We ran DFT (PBEsol) on Fr2Na2TeSe (Imma) and found that its static dielectric constant ε0 is 10.1.
When 10H-SiC (P3m1) (+0.5% biaxial strain in the (10-10) plane) is calculated with DFT (r2SCAN), the static dielectric constant ε0 is 10.0. In experiments on unstrained SiC (α, P63mc), the static permittivity is 9.7 (298 K).
We ran DFT (PBEsol) on Ca2ThS4 (Cmmm) (uniaxial ε_[001] = -4.5%, ε⊥ = 0) and found that its static dielectric constant ε0 is 11.7.
When MgBiO3 (R-3) is calculated with r2SCAN+D4, the static dielectric constant ε0 is 21.5.